Relaxed structures from a DFT study of these cases:
- an As vacancy with added F near the interface of Al2O3 on cation-terminated In0.5Ga0.5As(001)
- an As vacancy near the interface of Al2O3 on cation-terminated In0.5Ga0.5As(001)

They can include metastable forms and reference structures, such as a clean host or a free molecule. Learned potentials proposed many of the starting structures, and made any amorphous part.

A periodic cell (Al58As47FGa28H2In28O98, charge +2), relaxed in r2SCAN:
262
Lattice="11.849 0 0 0 11.7451 0 0.4268 0.5867 31.418" pbc="T T T"
In 6.549 5.63 0.012
In 0.478 0.112 0.051
Ga 9.115 3.135 0.098
O 7.914 10.608 0.126
Ga 2.674 3.311 0.225
In 11.456 6.609 0.27
In 6.163 0.066 0.451
Ga 9.006 9.285 0.845
Ga 2.934 9.173 0.859
As 4.412 4.739 1.512
As 7.681 1.811 1.663
As 10.291 4.712 1.66
As 7.57 7.47 1.743
As 1.715 1.665 1.821
As 1.58 7.465 1.831
As 10.583 10.783 1.889
As 4.46 10.629 2.004
In 0.093 3.223 3.108
In 5.962 3.275 3.066
Ga 9.061 0.372 3.222
Ga 3.149 6.087 3.18
Ga 8.924 6.077 3.234
In 6.042 8.966 3.274
In 0.125 9.118 3.308
Ga 3.051 0.354 3.384
As 1.741 4.636 4.634
As 7.684 10.539 4.627
As 4.511 1.801 4.715
As 10.359 1.844 4.715
As 7.568 4.628 4.691
As 4.383 7.595 4.734
As 10.343 7.574 4.673
As 1.735 10.548 4.789
In 0.091 0.311 6.146
In 6.091 0.253 6.118
Ga 3.098 3.223 6.144
In 0.149 6.131 6.099
Ga 9.013 9.077 6.121
Ga 8.973 3.233 6.173
In 6.033 6.142 6.155
Ga 3.081 9.088 6.216
As 7.653 1.725 7.648
As 1.728 1.758 7.617
As 4.456 4.67 7.645
As 10.377 4.693 7.613
As 1.709 7.6 7.641
As 7.644 7.626 7.619
As 10.364 10.547 7.616
As 4.478 10.565 7.636
Ga 3.099 0.296 9.058
Ga 9.02 0.257 9.092
In 6.07 3.211 9.1
In 11.959 3.204 9.072
Ga 3.094 6.14 9.064
Ga 9.03 6.166 9.06
In 6.059 9.09 9.092
In 11.949 9.076 9.078
As 1.704 4.704 10.537
As 1.704 10.579 10.521
As 4.461 1.745 10.569
As 10.396 1.722 10.582
As 7.707 4.688 10.571
As 4.473 7.573 10.553
As 10.381 7.593 10.589
As 7.662 10.537 10.583
Ga 3.063 3.239 11.941
Ga 3.078 9.086 11.892
In 6.107 0.315 12.022
Ga 9.081 3.224 12.035
In 6.119 6.155 12.035
Ga 9.001 9.042 12.027
In 11.977 0.252 12.061
In 11.985 6.128 12.051
As 4.469 10.479 13.346
As 1.765 1.789 13.475
As 7.676 1.836 13.504
As 4.466 4.635 13.472
As 1.681 7.713 13.49
As 10.341 10.501 13.505
As 10.504 4.627 13.628
As 7.707 7.571 13.598
Ga 3.384 6.44 14.621
Ga 3.153 11.966 14.738
Ga 9.014 0.304 14.891
In 6.042 9.127 14.912
In 6.022 3.207 15.033
Ga 9.037 6.005 15.045
In 12.028 3.036 15.125
In 11.868 9.061 15.064
As 1.655 10.721 16.24
As 4.57 1.437 16.311
As 7.473 10.797 16.32
F 1.939 3.836 16.469
As 4.523 7.546 16.452
As 10.393 1.557 16.564
As 7.69 4.541 16.55
As 10.367 7.476 16.619
Ga 2.865 9.011 17.432
Ga 8.755 9.163 17.534
Ga 3.067 2.725 17.624
In 6.493 6.43 17.842
Ga 8.907 2.837 18.05
In 0.425 0.444 18.084
O 1.477 7.982 18.196
In 6.102 0.417 18.335
O 7.383 8.197 18.407
In 11.942 6.428 18.518
O 1.572 2.146 18.562
O 7.879 1.512 18.932
O 4.271 3.374 18.88
H 9.675 3.755 19.034
O 2.823 10.017 19.087
O 8.75 10.205 19.14
O 3.401 6.082 19.482
O 4.289 0.736 19.563
Al 1.355 9.038 19.613
O 0.688 4.727 19.675
O 5.737 10.306 19.671
Al 4.562 4.858 19.758
O 6.084 5.822 19.797
Al 7.225 9.333 19.792
O 11.485 9.337 19.839
Al 1.126 3.034 20.023
O 11.687 11.769 20.011
Al 4.036 10.821 20.15
Al 10.192 10.685 20.168
Al 4.359 2.267 20.577
O 11.692 6.97 20.555
Al 8.018 1.495 20.766
O 11.464 2.564 20.792
O 6.268 2.218 20.862
O 2.573 2.979 21.043
Al 3.105 6.831 20.982
O 2.229 8.317 20.957
O 9.588 0.526 21.123
O 7.19 8.229 21.203
O 4.74 4.029 21.339
Al 0.452 5.513 21.273
Al 6.198 6.723 21.373
Al 10.984 8.396 21.404
O 9.573 9.579 21.43
O 8.56 3.122 21.491
Al 11.433 0.91 21.686
O 3.197 10.619 21.785
Al 10.285 3.312 21.948
Al 6.704 3.701 21.901
O 2.119 5.665 21.948
O 7.345 11.934 21.906
O 4.549 6.945 21.978
O 4.299 1.196 22.146
O 10.949 4.928 22.249
O 1.272 0.947 22.391
Al 3.065 4.097 22.424
O 6.919 5.446 22.364
O 9.89 7.431 22.508
Al 8.479 8.575 22.524
O 0.346 9.09 22.539
Al 2.164 9.255 22.481
Al 5.979 1.081 22.616
Al 8.984 11.504 22.824
Al 2.877 12.094 22.836
O 10.867 11.456 23.043
O 11.023 2.298 23.207
O 6.509 2.693 23.338
Al 10.271 6.062 23.526
O 1.608 3.766 23.592
O 2.889 8.106 23.636
O 4.169 4.756 23.677
O 8.545 9.982 23.687
Al 1.085 2.071 23.806
Al 3.819 6.567 23.821
O 7.603 7.696 23.842
Al 11.827 10.259 23.846
O 8.832 1.196 23.935
Al 7.25 5.999 24.062
O 1.827 10.359 24.064
O 8.941 5.183 24.238
O 6.171 0.46 24.368
O 2.819 1.303 24.357
O 11.774 6.374 24.434
Al 7.322 1.791 24.604
Al 1.194 5.118 24.738
O 5.309 6.809 24.724
Al 10.32 1.673 24.892
Al 8.183 8.941 25.115
Al 2.426 8.995 25.105
O 12.103 1.449 25.222
Al 5.04 4.627 25.237
O 6.798 4.765 25.244
O 2.651 5.942 25.245
O 11.034 9.561 25.243
O 6.367 9.541 25.394
O 9.492 7.556 25.544
Al 8.544 4.138 25.707
Al 11.423 7.78 25.714
O 10.253 3.357 25.758
Al 3.707 1.451 25.893
Al 5.417 8.153 25.902
Al 6.084 11.219 25.851
O 4.641 3.01 25.959
O 7.839 2.518 26.07
O 1.265 8.322 26.211
O 3.75 8.749 26.217
O 9.755 0.491 26.25
O 1.052 4.296 26.306
O 4.576 11.785 26.534
O 8.606 9.69 26.707
Al 10.293 10.507 26.712
Al 0.748 1.047 26.84
O 4.549 5.347 26.898
Al 2.639 5.096 27.029
O 11.159 6.562 27.047
O 2.404 1.482 27.123
Al 11.426 3.665 27.084
Al 9.394 6.642 27.054
O 6.595 7.457 27.076
O 12.104 11.173 27.061
O 6.955 12.045 27.195
O 8.745 5.028 27.252
Al 8.471 1.263 27.359
Al 2.619 8.09 27.603
Al 4.879 3.651 27.736
O 11.554 2.067 27.86
O 1.934 6.447 27.978
Al 7.645 8.821 28.046
Al 5.62 6.319 28.125
O 3.124 3.799 28.209
O 10.836 9.441 28.211
Al 12.124 6.199 28.448
O 4.186 7.548 28.404
O 6.069 9.699 28.439
Al 5.432 12.088 28.359
O 4.932 2.076 28.461
O 8.829 2.646 28.539
O 6.29 4.6 28.471
O 8.881 7.451 28.468
Al 12.222 10.412 28.621
Al 8.036 4.203 28.722
O 11.763 4.489 28.681
O 1.971 9.519 28.689
Al 3.099 1.941 28.757
O 9.254 12.024 28.793
O 3.727 11.892 29.147
Al 10.556 1.413 29.22
Al 5.206 8.554 29.432
Al 10.009 8.463 29.464
O 8.448 9.483 29.535
O 6.205 7.105 29.741
O 11.446 7.173 29.682
O 11.756 11.773 29.717
Al 3.035 10.464 29.765
Al 8.098 11.146 29.785
O 6.542 12.016 29.83
O 1.737 2.128 29.918
Al 0.649 3.532 30.016
O 8.344 4.738 30.435
O 10.903 2.674 30.567
O 4.191 9.371 30.586
H 4.153 3.268 30.678
O 1.5 4.649 31.065
O 10.487 8.815 31.181
O 2.152 10.774 31.254

A periodic cell (Al58As47FGa28H2In28O98), relaxed in r2SCAN:
262
Lattice="11.849 0 0 0 11.7451 0 0.4268 0.5867 31.418" pbc="T T T"
In 0.468 0.136 0.046
In 6.529 5.641 0.017
Ga 9.103 3.154 0.101
O 7.876 10.605 0.127
Ga 2.659 3.34 0.246
In 11.449 6.606 0.27
In 6.142 0.08 0.456
Ga 2.91 9.192 0.845
Ga 8.981 9.289 0.842
As 4.382 4.77 1.526
As 7.651 1.835 1.662
As 10.258 4.734 1.67
As 7.532 7.491 1.747
As 1.675 1.694 1.829
As 1.552 7.496 1.833
As 10.548 10.806 1.879
As 4.421 10.654 2.003
In 0.049 3.245 3.136
In 5.926 3.295 3.083
Ga 9.024 0.391 3.228
Ga 3.108 6.117 3.2
Ga 8.884 6.104 3.248
In 5.999 8.991 3.288
In 0.082 9.145 3.315
Ga 3.007 0.375 3.396
As 1.686 4.675 4.648
As 7.632 10.574 4.635
As 4.46 1.829 4.725
As 10.304 1.868 4.729
As 7.519 4.661 4.701
As 4.333 7.627 4.749
As 10.294 7.608 4.681
As 1.682 10.577 4.799
In 6.035 0.282 6.149
In 0.092 6.173 6.134
Ga 8.958 9.112 6.142
In 11.886 0.339 6.176
Ga 3.037 3.251 6.165
Ga 8.913 3.262 6.198
In 5.976 6.168 6.183
Ga 3.021 9.116 6.244
As 1.667 1.793 7.636
As 10.317 4.726 7.627
As 7.58 7.667 7.628
As 10.297 10.587 7.632
As 7.579 1.771 7.671
As 4.377 4.707 7.656
As 1.633 7.652 7.676
As 4.408 10.599 7.654
Ga 3.024 0.322 9.104
Ga 8.955 0.305 9.123
In 5.969 3.243 9.14
In 11.896 3.242 9.109
Ga 3.01 6.168 9.103
Ga 8.964 6.205 9.083
In 5.986 9.121 9.122
In 11.879 9.144 9.14
As 4.365 1.774 10.611
As 10.329 1.767 10.603
As 1.638 4.723 10.579
As 7.611 4.734 10.561
As 4.379 7.618 10.564
As 10.31 7.632 10.604
As 7.58 10.591 10.586
As 1.607 10.667 10.593
Ga 2.978 9.122 11.934
Ga 2.942 3.221 12.044
Ga 8.985 3.276 12.04
In 6.032 6.2 12.047
Ga 8.922 9.102 12.039
In 6.022 0.345 12.069
In 11.901 6.149 12.092
In 11.926 0.402 12.194
As 4.328 10.559 13.37
As 7.619 1.86 13.511
As 4.422 4.626 13.465
As 1.601 7.735 13.517
As 10.287 10.547 13.496
As 10.334 4.69 13.595
As 7.577 7.667 13.567
As 1.581 1.987 13.718
Ga 3.349 6.441 14.593
Ga 2.975 12.005 14.811
Ga 8.989 0.346 14.919
In 5.935 9.216 14.922
Ga 8.987 6.181 15.036
In 5.982 3.227 15.072
In 11.694 9.033 15.109
In 11.854 3.525 15.457
As 4.59 1.359 16.285
As 1.606 10.574 16.281
As 7.456 10.798 16.323
As 4.504 7.526 16.397
As 7.704 4.551 16.522
As 10.41 1.569 16.564
As 10.352 7.425 16.691
F 2.804 4.35 17.066
Ga 2.824 8.852 17.526
Ga 8.751 9.109 17.467
In 0.885 5.495 17.61
Ga 3.289 2.654 17.742
In 6.467 6.412 17.802
Ga 8.908 2.794 18.044
In 0.491 0.383 18.068
O 1.474 7.582 18.089
In 6.128 0.353 18.34
O 7.351 8.178 18.379
O 1.667 2.117 18.525
O 7.87 1.488 18.956
O 4.508 3.225 18.999
H 9.629 3.733 19.045
O 3.158 9.844 18.969
O 8.771 10.156 19.108
O 3.516 5.96 19.462
O 4.325 0.676 19.585
O 0.819 4.631 19.614
Al 0.888 8.19 19.619
O 5.868 10.341 19.741
Al 4.696 4.766 19.786
O 6.178 5.773 19.8
O 11.343 9.222 19.793
Al 7.278 9.297 19.769
Al 1.223 2.952 20.02
O 11.708 11.686 19.988
Al 10.194 10.637 20.118
Al 4.105 10.725 20.101
Al 4.437 2.18 20.617
O 11.807 7.015 20.613
Al 8.056 1.453 20.773
O 11.54 2.501 20.769
O 2.233 8.223 20.814
O 6.316 2.145 20.942
Al 3.184 6.776 20.919
O 9.632 0.512 21.102
O 2.661 2.914 21.052
Al 0.518 5.483 21.129
O 7.234 8.198 21.198
O 4.825 3.992 21.398
Al 6.257 6.69 21.351
Al 10.923 8.388 21.43
O 8.604 3.09 21.497
O 9.555 9.629 21.485
Al 11.481 0.838 21.622
O 3.225 10.559 21.736
Al 10.345 3.268 21.892
Al 6.749 3.665 21.925
O 2.178 5.613 21.887
O 7.41 11.898 21.947
O 4.602 6.931 21.952
O 11.005 4.906 22.134
O 4.345 1.119 22.192
Al 2.161 9.201 22.315
O 1.304 0.908 22.371
Al 3.12 4.07 22.409
O 6.98 5.425 22.363
O 9.853 7.403 22.492
Al 8.456 8.581 22.543
O 0.348 9.082 22.5
Al 6.033 1.051 22.627
Al 9.034 11.461 22.804
Al 2.897 12.007 22.837
O 10.907 11.456 23.039
O 11.067 2.319 23.207
O 6.559 2.68 23.376
Al 10.334 5.999 23.421
O 2.871 8.082 23.543
O 1.652 3.746 23.581
O 4.187 4.763 23.677
O 8.561 9.969 23.724
Al 1.113 2.049 23.77
Al 3.829 6.566 23.769
Al 11.874 10.256 23.814
O 8.886 1.166 23.939
O 7.589 7.691 23.863
Al 7.354 5.975 24.031
O 1.864 10.367 24.002
O 9.014 5.168 24.215
O 2.838 1.277 24.348
O 11.779 6.35 24.398
O 6.221 12.19 24.392
Al 7.383 1.762 24.606
Al 1.217 5.102 24.703
O 5.27 6.802 24.744
Al 10.362 1.675 24.869
Al 2.438 8.98 25.013
Al 8.186 8.937 25.134
O 12.136 1.452 25.21
Al 5.076 4.697 25.225
O 6.848 4.803 25.245
O 2.654 5.951 25.227
O 11.06 9.566 25.216
O 6.374 9.545 25.417
O 9.491 7.579 25.56
Al 8.584 4.138 25.7
Al 11.427 7.773 25.669
O 10.279 3.355 25.757
Al 3.727 1.482 25.871
Al 5.415 8.153 25.892
Al 6.105 11.226 25.872
O 4.654 3.055 25.951
O 7.867 2.523 26.07
O 1.278 8.324 26.146
O 3.747 8.778 26.156
O 9.785 0.502 26.264
O 1.066 4.311 26.29
O 4.604 11.828 26.55
O 8.621 9.709 26.714
Al 10.318 10.51 26.686
Al 0.77 1.061 26.828
O 4.561 5.379 26.901
Al 2.648 5.124 26.999
O 11.177 6.583 27.032
O 12.126 11.186 27.048
O 2.423 1.51 27.114
Al 11.45 3.677 27.074
Al 9.411 6.658 27.057
O 6.609 7.475 27.076
O 8.777 5.038 27.246
O 6.975 12.061 27.216
Al 8.495 1.273 27.359
Al 2.622 8.127 27.544
Al 4.885 3.682 27.718
O 11.578 2.083 27.857
O 1.948 6.481 27.953
Al 7.66 8.837 28.045
Al 5.629 6.341 28.116
O 3.128 3.833 28.198
O 10.849 9.461 28.209
Al 12.143 6.226 28.433
O 4.195 7.598 28.356
Al 5.434 12.138 28.355
O 4.936 2.119 28.469
O 8.86 2.668 28.535
O 6.309 4.62 28.453
O 8.893 7.461 28.475
O 6.095 9.714 28.456
Al 12.231 10.438 28.612
Al 3.101 1.981 28.749
Al 8.051 4.221 28.711
O 11.778 4.514 28.669
O 1.982 9.546 28.658
O 9.25 12.052 28.817
O 3.731 11.925 29.146
Al 10.555 1.446 29.211
Al 5.202 8.575 29.421
Al 10.021 8.483 29.462
O 8.465 9.503 29.531
O 6.175 7.11 29.745
O 11.465 7.195 29.674
Al 3.037 10.49 29.745
O 11.761 11.799 29.706
Al 8.08 11.162 29.78
O 6.53 12.046 29.832
O 1.741 2.16 29.915
Al 0.651 3.56 30.012
O 8.339 4.756 30.429
O 10.905 2.703 30.565
O 4.181 9.388 30.574
H 4.134 3.292 30.696
O 1.489 4.683 31.065
O 10.473 8.813 31.188
O 2.137 10.793 31.227

A periodic cell (Al58As47FGa28H2In28O98, charge +1, net moment 1 μB), relaxed in r2SCAN:
262
Lattice="11.849 0 0 0 11.7451 0 0.4268 0.5867 31.418" pbc="T T T"
In 0.47 0.131 0.043
In 6.535 5.635 0.012
Ga 9.106 3.147 0.099
O 7.885 10.607 0.129
Ga 2.66 3.332 0.235
In 11.455 6.6 0.267
In 6.146 0.074 0.455
Ga 2.914 9.184 0.847
Ga 8.987 9.286 0.838
As 4.391 4.757 1.519
As 7.66 1.824 1.661
As 10.268 4.724 1.665
As 7.544 7.48 1.741
As 1.688 1.682 1.823
As 1.561 7.481 1.831
As 10.559 10.796 1.878
As 4.431 10.642 2.002
In 0.059 3.23 3.12
In 5.934 3.283 3.07
Ga 9.034 0.379 3.219
Ga 3.121 6.102 3.188
Ga 8.894 6.089 3.237
In 6.01 8.975 3.275
In 0.092 9.13 3.304
Ga 3.018 0.362 3.386
As 1.702 4.653 4.635
As 7.648 10.552 4.625
As 4.474 1.812 4.716
As 10.32 1.851 4.72
As 7.533 4.642 4.691
As 4.349 7.609 4.74
As 10.309 7.589 4.672
As 1.697 10.559 4.789
In 6.049 0.26 6.125
Ga 3.051 3.232 6.146
In 0.108 6.146 6.11
Ga 8.972 9.088 6.124
In 11.9 0.318 6.156
Ga 8.929 3.242 6.18
In 5.994 6.15 6.164
Ga 3.038 9.099 6.225
As 1.684 1.768 7.622
As 4.399 4.684 7.64
As 10.333 4.705 7.613
As 7.6 7.641 7.618
As 4.43 10.577 7.641
As 10.317 10.559 7.618
As 7.6 1.74 7.652
As 1.657 7.621 7.653
Ga 3.047 0.302 9.077
Ga 8.968 0.267 9.097
In 5.991 3.212 9.104
In 11.91 3.213 9.079
Ga 3.039 6.149 9.075
Ga 8.982 6.178 9.065
In 6.006 9.096 9.101
In 11.895 9.098 9.103
As 1.658 4.702 10.544
As 7.622 4.705 10.543
As 1.646 10.604 10.55
As 4.397 1.747 10.592
As 10.344 1.732 10.578
As 4.41 7.589 10.555
As 10.329 7.602 10.594
As 7.602 10.554 10.578
Ga 3.014 9.088 11.92
In 6.047 0.313 12.049
Ga 2.995 3.234 11.983
Ga 8.978 3.227 11.996
In 6.052 6.166 12.04
Ga 8.939 9.061 12.028
In 11.929 0.298 12.105
In 11.948 6.136 12.058
As 4.38 10.511 13.366
As 7.629 1.832 13.508
As 4.426 4.623 13.476
As 10.34 4.676 13.541
As 1.631 7.71 13.511
As 10.29 10.515 13.491
As 1.668 1.859 13.578
As 7.616 7.612 13.576
Ga 3.351 6.425 14.638
Ga 3.044 11.958 14.803
Ga 8.971 0.295 14.913
In 5.963 9.153 14.927
Ga 8.996 6.106 15.048
In 11.713 3.076 15.089
In 5.989 3.208 15.055
In 11.738 9.017 15.074
As 1.62 10.584 16.248
As 4.567 1.393 16.305
As 7.45 10.767 16.335
As 4.502 7.524 16.448
As 7.698 4.53 16.529
As 10.393 1.446 16.632
As 10.386 7.404 16.649
F 2.523 4.32 17.005
Ga 2.844 8.923 17.549
Ga 8.781 9.111 17.515
Ga 3.22 2.702 17.733
In 0.821 5.673 17.758
In 6.491 6.413 17.82
Ga 8.909 2.798 18.044
O 1.48 7.714 18.131
In 0.588 12.06 18.14
In 6.117 0.374 18.35
O 7.383 8.173 18.402
O 1.641 2.118 18.553
O 7.869 1.497 18.953
O 4.449 3.289 18.969
H 9.662 3.729 19.025
O 3.049 9.973 18.988
O 8.756 10.183 19.124
O 3.464 6.003 19.474
O 4.333 0.717 19.593
O 0.794 4.658 19.655
Al 0.922 8.302 19.675
O 5.828 10.333 19.714
Al 4.653 4.812 19.791
O 6.145 5.806 19.803
Al 7.261 9.314 19.782
O 11.324 9.265 19.8
Al 1.195 2.972 20.043
O 11.705 11.714 20.025
Al 10.177 10.676 20.146
Al 4.083 10.771 20.121
Al 4.426 2.228 20.617
O 11.84 7.067 20.615
Al 8.045 1.481 20.779
O 11.513 2.527 20.782
O 6.309 2.188 20.924
O 2.268 8.287 20.85
Al 3.169 6.81 20.952
O 9.617 0.533 21.112
O 2.643 2.943 21.057
Al 0.507 5.526 21.169
O 7.217 8.222 21.209
O 4.803 4.02 21.389
Al 6.245 6.712 21.366
Al 10.913 8.417 21.441
O 8.596 3.118 21.496
O 9.539 9.653 21.496
Al 11.462 0.877 21.663
O 3.231 10.602 21.763
Al 10.331 3.303 21.91
Al 6.745 3.691 21.927
O 2.167 5.646 21.914
O 7.387 11.92 21.936
O 4.595 6.944 21.966
O 4.336 1.171 22.189
O 10.988 4.942 22.152
O 1.296 0.937 22.385
Al 3.104 4.091 22.422
O 6.967 5.445 22.37
Al 2.168 9.245 22.364
O 9.848 7.427 22.493
O 0.345 9.115 22.499
Al 6.02 1.075 22.633
Al 8.445 8.6 22.554
Al 9.015 11.479 22.816
Al 2.898 12.057 22.84
O 10.89 11.475 23.056
O 11.054 2.329 23.208
O 6.55 2.697 23.372
Al 10.311 6.032 23.449
O 1.637 3.767 23.587
O 2.875 8.101 23.566
O 4.182 4.769 23.686
O 8.545 9.989 23.733
Al 1.108 2.071 23.79
Al 3.824 6.576 23.795
Al 11.862 10.273 23.828
O 8.867 1.186 23.939
O 7.589 7.706 23.868
O 1.852 10.372 24.021
Al 7.316 5.996 24.051
O 8.992 5.186 24.224
O 6.205 0.461 24.391
O 2.833 1.298 24.358
O 11.773 6.372 24.405
Al 7.366 1.78 24.614
Al 1.207 5.123 24.715
O 5.287 6.813 24.741
Al 10.349 1.681 24.876
Al 2.432 8.991 25.039
Al 8.182 8.948 25.143
O 12.125 1.462 25.217
Al 5.069 4.675 25.233
O 2.65 5.964 25.234
O 11.051 9.573 25.223
O 6.835 4.798 25.251
O 6.37 9.553 25.42
O 9.489 7.584 25.562
Al 8.575 4.146 25.703
Al 11.423 7.786 25.685
O 10.273 3.364 25.756
Al 3.721 1.479 25.885
Al 5.415 8.161 25.901
Al 6.097 11.233 25.87
O 4.654 3.044 25.959
O 7.861 2.531 26.078
O 1.273 8.332 26.166
O 3.746 8.776 26.173
O 9.775 0.506 26.261
O 1.063 4.317 26.295
O 4.594 11.821 26.552
O 8.617 9.713 26.724
Al 10.31 10.517 26.697
Al 0.762 1.064 26.834
O 4.557 5.374 26.9
Al 2.646 5.123 27.01
O 11.172 6.582 27.035
O 2.416 1.508 27.122
Al 11.444 3.681 27.076
Al 9.407 6.659 27.059
O 6.609 7.475 27.078
O 12.117 11.189 27.052
O 6.967 12.065 27.213
O 8.771 5.039 27.251
Al 8.488 1.275 27.361
Al 2.621 8.123 27.56
Al 4.883 3.679 27.728
O 11.571 2.086 27.859
O 1.946 6.479 27.961
Al 5.628 6.339 28.118
Al 7.659 8.836 28.054
O 3.127 3.83 28.204
O 10.848 9.458 28.211
Al 12.139 6.223 28.435
O 4.195 7.59 28.366
Al 5.433 12.131 28.36
O 4.934 2.113 28.472
O 8.858 2.664 28.542
O 6.305 4.619 28.459
O 8.891 7.461 28.479
O 6.094 9.713 28.46
Al 12.229 10.436 28.614
Al 8.049 4.218 28.714
O 11.774 4.512 28.673
O 1.98 9.545 28.665
Al 3.1 1.975 28.755
O 9.25 12.046 28.81
Al 10.549 1.445 29.211
O 3.73 11.922 29.152
Al 5.203 8.572 29.426
Al 10.022 8.48 29.465
O 8.466 9.499 29.54
O 6.182 7.11 29.746
O 11.463 7.192 29.675
O 11.758 11.798 29.707
Al 3.037 10.487 29.751
Al 8.085 11.159 29.783
O 6.535 12.043 29.833
O 1.74 2.158 29.919
Al 0.648 3.557 30.013
O 8.339 4.751 30.433
O 10.904 2.698 30.567
O 4.181 9.384 30.578
H 4.139 3.288 30.689
O 1.489 4.678 31.067
O 10.482 8.811 31.19
O 2.139 10.788 31.235
